crystal, system, method, remark, transition level above valence band of Si0.5Ge0.5 (0/-1) [eV], transition level above valence band of Si0.5Ge0.5 (0/-2) [eV]
"interstitial O near the SiO2/Si0.5Ge0.5(001) interface, with the Si0.5Ge0.5 strained to Si", "Si0.5Ge0.5 side of interface 2, 0.8 Å in, coordinated by 2 Si when charged 0 and by 2 Si when charged -2", TASK, one site in one model; one charge is only metastable; its rebonding leaves an atom further out short of a bond; not converged with the cell's size; its depth differs with its charge; the same calculation in HSE06 missed its lab check, 2.52, 1.63